When K2Sn2O3 (space group R-3m) is calculated with LDA, the highest Γ-point phonon frequency of the simulation cell is 726.3 cm⁻¹.
We ran AM05 on LiBiBa6N2 (space group P-6m2) and found that its highest Γ-point phonon frequency of the simulation cell is 418.5 cm⁻¹ and its alloy formation enthalpy from the P63/mmc parent compounds LiBa3N and BiBa3N is 38.35 meV/atom.
We ran PBE on Ag2InGaSe4 (space group I-4) and found that its highest Γ-point phonon frequency of the simulation cell is 219.1 cm⁻¹ and its alloy formation enthalpy from the I-42d parent compounds AgGaSe2 and AgInSe2 is 0.810 meV/atom.
We ran PET-MAD-S 1.6 (machine-learned potential) on TaP (space group I4_1md) and found that its highest Γ-point phonon frequency of the simulation cell is 388.9 cm⁻¹.